First-principles data

TiO2 (anatase, 16 f.u. cell, 1 S in place of O), fully optimized at 0 GPa / HSE06 on r2SCAN+rVV10 geometries (remark: the same calculation in r2SCAN+rVV10 missed its lab check; the rutile cell can't hold a distortion that may lower it; these methods wrongly put other TiO2 phases below rutile) / relative energy (rutile = 0): -78.9 meV per formula unit